Computed values

r2SCAN predicts that Ir6W5V [Immm] has a colour CIELAB (L*) of 80, a colour CIELAB (a*) of -1, a colour CIELAB (b*) of -3 and a colour CIELAB (C*) of 3.

r2SCAN gives LaBa2B18 [P4/mmm] a volume of 11 Å³/atom.